Simulation summary

Within G0W0 from r2SCAN, with spin-orbit coupling where it matters, at 300 K, cubic RuZrSe (F-43m, cubic) is found to have an n-type DOS effective mass md* at the G₀W₀ level of 0.16 m_0. orthorhombic InSi2P (Pmn21, orthorhombic) was studied in r2SCAN meta-GGA, where its r2SCAN electronic dielectric constant equals 11.12. trigonal Cd2Mg4SeS5 (P3m1, trigonal) was studied in r2SCAN meta-GGA, where its bulk modulus B0 equals 58 GPa. Within DD-r2SCANH, trigonal Ca2MgC3O9 (P31c, trigonal) is found to have an offset of the lowest direct gap above the band gap computed with DD-r²SCANH of 0.50 eV. Li5Cu2Si2 (P-3m1) was studied in r2SCAN meta-GGA, where its crystallographic density Dx equals 3.01 g/cm3, its energy relative to competing phases equals -19 meV atom⁻¹, its atomization energy per atom equals 3.06 eV atom⁻¹ and its D(EF) equals 0.13 per eV per atom. Within r2SCAN meta-GGA, monoclinic VNbTiO6 (C2/m, monoclinic) (remark: without LO-TO splitting) is found to have a maximum zone-center phonon frequency (no LO-TO splitting) of 871 cm-1. Within AMSET (r2SCAN's bands fitted to HSE06's, with spin-orbit coupling), trigonal ordered GeSiBr0.5Cl0.5 (P-3m1, trigonal) (temperature: 300, bands: hse06, carriers: electrons, doping: 19) is found to have an AMSET thermopower at n = 10¹⁹ cm⁻³ and T = 300 K of -141 μV/K. Within r2SCAN+rVV10, triclinic GaHgSi5As3 (P1, triclinic) is found to have an E_form of 0.0 eV atom⁻¹.